Computed values

When CuCoPtNi (Pmmm) (-1.5% biaxial strain in the (100) plane) is calculated with PBEsol, the density of states at the Fermi level is 1.297 states/eV per atom, the avg. Fermi velocity v_F is 2.696 10⁵ m/s, the degree of spin polarisation around E_F is -60.59 % and the largest single-site spin moment (m_max) is 1.689 Bohr magnetons. We ran PBE on CIn2OTi4 (No. 164) and found that its density of states at the Fermi level is 0.545 states/eV per atom. When Sr2ZrNbO6 (P4/mmm) is calculated with optB86b-vdW+U, the density of states at the Fermi level is 0.258 states/eV per atom. When Ag5As (No. 155) ((0001) in-plane biaxial strain of -0.8%) is calculated with PBE+D3, the density of states at the Fermi level is 0.284 states/eV per atom. We ran RPBE on Si2TiV (No. 65) and found that its density of states at the Fermi level is 0.673 states/eV per atom. When Pd2AuAg (C2/m) is calculated with PBEsol, the density of states at the Fermi level is 0.581 states/eV per atom and the avg. Fermi velocity v_F is 5.263 10⁵ m/s. When AgFeInPd (No. 216) is calculated with LAK, the density of states at the Fermi level is 0.438 states/eV per atom, the avg. Fermi velocity v_F is 5.603 10⁵ m/s, the degree of spin polarisation around E_F is -41.18 % and the largest single-site spin moment (m_max) is 3.311 Bohr magnetons. When C2SiTa (No. 186) (P = 3 GPa) is calculated with PBE, the density of states at the Fermi level is 0.365 states/eV per atom. When SiIn (Fm-3m) is calculated with PBE, the density of states at the Fermi level is 0.516 states/eV per atom and the avg. Fermi velocity v_F is 12.00 10⁵ m/s. When face-centered cubic Sn is calculated with LDA, the density of states at the Fermi level is 0.524 states/eV per atom. We ran PBE on Mn2GaAlGe2 (P4mm) (-1.6% biaxial strain in the (110) plane) and found that its density of states at the Fermi level is 0.690 states/eV per atom, its degree of spin polarisation around E_F is -69.67 % and its largest single-site spin moment (m_max) is 1.803 Bohr magnetons. When CuO (No. 186) is calculated with PBEsol, the density of states at the Fermi level is 1.142 states/eV per atom and the avg. Fermi velocity v_F is 2.417 10⁵ m/s. We ran PBE+D3(BJ) on MoNbS2Se2 (No. 156) and found that its density of states at the Fermi level is 0.498 states/eV per atom, its Hill-averaged shear modulus G_H is 30.46 GPa, its polycrystalline Young's modulus (Hill) is 77.29 GPa, its C11 is 180.8 GPa, its C12 is 50.59 GPa and its C13 is 11.76 GPa. When Hg2ISb (No. 187) (P = 0.5 GPa) is calculated with WC, the density of states at the Fermi level is 0.508 states/eV per atom and the avg. Fermi velocity v_F is 6.501 10⁵ m/s. When Cr2O6RbY (No. 123) is calculated with RPBE, the density of states at the Fermi level is 0.322 states/eV per atom, the degree of spin polarisation around E_F is 100 % and the largest single-site spin moment (m_max) is 1.909 Bohr magnetons. When PbSi2 (C2/m) is calculated with WC, the density of states at the Fermi level is 0.090 states/eV per atom.